Computed values

crystal	case	functional	remark	breaking Ru-C bond distance at the TS [Å]	magnitude of the imaginary vibrational wavenumber at the saddle point, slab kept rigid [cm^-1]	net Bader charge of the adsorbate at the transition state [e]	ΔE_ZPE‡ for the forward reaction [eV]
the reaction RuO(PhEt)* → RuO* + PhEt* on Ru(10-11)	PhEt: ethylbenzene	rev-vdW-DF2	-	2.70	88	-1.02	0.03
reaction RuCp2* → Ru(Cp)* + (Cp)* on Al-terminated RuAl(100)	-	rev-vdW-DF2	the saddle is mainly another motion than the bond's breaking	2.24	53	-1.64	-0.18
reaction Ru(chd)(CO)3* → Ru(chd)(CO)2* + CO* on Ru/Si-terminated CsCl-type RuSi(110) precovered with 12.9 Si per nm²	1.7 nm² cell, chd: 1,3-cyclohexadiene	rev-vdW-DF2	-	2.59	34	-0.57	-0.02